compound & space group & system & theory & remark & result & experiment \\
\hline
SrSnSb & R3 & - & AM05 & - & theoretical band gap 0.00 eV & - \\
ordered Sn$_{0.0625}$Ge$_{0.1875}$Si$_{0.75}$ & Cm & (100) in-plane biaxial strain of +2.4% & HSE06@PBE & doubtful: the step to a band edge, which was taken from another method's bands, may not hold here & theoretical band gap 0.69 eV & - \\
Cr$_2$FeTe$_4$ & Fd$\bar{3}$m & - & DFT (PBEsol) & - & magnetization M 0.35 μB per atom & - \\
ordered Ga$_2$S$_{1.5}$Se$_{1.5}$ & P2/m & - & r2SCAN+D3(BJ) & - & ⟨d⟩ from the Ga site to its 6 NNs 2.556 Å & - \\
B1 AgBr & - & initial symmetry P21/m & DFT (r2SCAN) & - & mass density 6.442 g cm⁻³; mean nearest-neighbour distance 2.892 Å; a-axis lattice constant 5.785 Å; shortest interatomic distance involving Ag 2.892 Å & density 6.4772 g/cm³ (bromargyrite, X-ray), a = 5.77 Å (sodium chloride structure, 298 K) \\
ordered Mg$_{0.5}$Zn$_{0.5}$O & P3m1 & P3m1 ordering, 17% unlike pairs & MACE-MPA-0 (machine-learned potential) & - & formation energy -2.17 eV/atom & - \\
Ag$_2$Se & Cmcm & starting from the orthorhombic Pnma phase & DFT (LDA) & - & bulk elastic modulus 36 GPa & - \\
TiGe2O6 & C222 & at 2.5 GPa & DFT (PBEsol) & - & largest Ti–ligand distance in the first coordination shell 1.788 Å; relative change in volume ΔV/V$_0$ -2.776 % & - \\
PbSnBa$_2$O$_6$ & P4/mmm & - & vdW-DF-C09 & doubtful & electronic density of states near the Fermi level (within about 0.2 eV) 0.087 states/eV per atom & - \\
MgSnO$_2$ & P4/nmm & - & rev-vdW-DF2 & - & cell volume per atom 17.4 Å3/atom & - \\
ilmenite NiTiO3 & R-3 & - & DFT (PBE) & - & a-axis lattice constant 5.066 Å; unit-cell edge length c 13.82 Å; mass density 5.013 g cm⁻³; mean nearest-neighbour distance 1.918 Å; shortest Ni nearest-neighbour distance 2.053 Å; largest Ni–ligand distance in the first coordination shell 2.096 Å & a = 5.031, c = 13.788 Å (ilmenite, 298 K), density 5 g/cm³ (hexagonal, 298 K) \\
NiHfGe$_2$Si$_2$ & C2 & - & DFT (r2SCAN) & - & electronic density of states near the Fermi level (within about 0.2 eV) 0.513 states/eV per atom & - \\
ordered Cs$_{0.75}$Rb$_{1.25}$O & Cm & Cm ordering, 58% unlike pairs & SevenNet-0 (machine-learned potential) & doubtful: it relaxed to a cell whose proportions differ from the given one's by over 8% & formation energy -0.99 eV/atom & - \\
Ga$_2$ZrSc & Pmmm & - & MACE-MPA-0 (machine-learned potential) & - & formation energy -0.56 eV/atom & - \\
ZrW2S6 & P-3m1 & - & DFT (r2SCAN) & - & electronic density of states near the Fermi level (within about 0.2 eV) 0.297 states/eV per atom & - \\
MoGeSi & I4mm & [001] axis strained uniaxially by -1.5% & DFT (PBEsol) & - & strain energy 4.210 meV per atom; uniaxial stress (+ tensile, − compressive) -6.424 GPa & - \\
SnHf & P2$_1$3 & - & DFT (PBEsol) & - & a-axis lattice constant 5.592 Å; mass density 11.29 g cm⁻³; mean nearest-neighbour distance 2.906 Å; shortest interatomic distance involving Sn 2.906 Å & a = 5.594 Å (FeSi type (B20)) \\
Zr$_2$HfS$_6$ & - & two-dimensional crystal, uniaxially strained in-plane by +3%, normal to a shortest lattice vector & SevenNet-0 (machine-learned potential) & - & strain energy 6.241 meV per atom; 2D uniaxial stress σ (positive in tension) 1.692 N/m & - \\
InSn & P63/mmc & - & DFT (PBEsol) & - & cell volume per atom 28.0 Å3/atom & - \\
W$_3$Ti & Ama2 & - & MACE-MPA-0 (machine-learned potential) & - & formation energy 0.06 eV/atom & - \\
chalcopyrite InCuSe$_2$ & - & uniaxial [110] strain of +2.4%, laterally clamped & DFT (PBEsol) & - & mean nearest-neighbour distance 2.467 Å; shortest In nearest-neighbour distance 2.631 Å; largest In–ligand distance in the first coordination shell 2.642 Å & - \\
TiNb$_2$N$_3$ & P2/m & - & DFT (LDA) & - & electronic density of states near the Fermi level (within about 0.4 eV) 0.477 states/eV per atom & - \\
ScCuF$_2$Br$_2$ & P4mm & - & PET-MAD-S 1.6 (machine-learned potential) & doubtful: it includes the strain energy of another functional's geometry & formation energy -2.35 eV/atom & - \\
Cu$_3$AgCo & I4mm & - & PET-OMat-S (machine-learned potential) & - & second-order elastic constant C$_{44}$ 66.28 GPa; Poisson's ratio (Hill) 0.351; isotropic aggregate V$_P$ 4.590 km/s; v$_t$ (polycrystal) 2.200 km/s; θ$_D$^el 314.3 K & - \\